* rock-salt BaSe [Fm-3m], +1.5% biaxial strain in the (001) plane, other dimensions held: r²SCAN+D3(BJ) total energy per atom referenced to zero strain 4.520 meV atom⁻¹, ⟨σ∥⟩ (tension positive) 1.464 GPa
* GaAl₂As₂Bi [P3m1], in the unit cell of GaAl₂As₂Sb: PET-OMAD-S (machine-learned potential) Hill-averaged shear modulus GH 25.86 GPa, VRH-averaged elastic modulus E 68.05 GPa, elastic constant C11 95.91 GPa, elastic constant C12 43.79 GPa, elastic constant C13 39.42 GPa, elastic constant C33 119.5 GPa